{"formula": "TiTaGe2Si2", "sg": "C2", "xc": "GGA-PBEsol", "formation energy from the elements [eV/atom]": -0.50}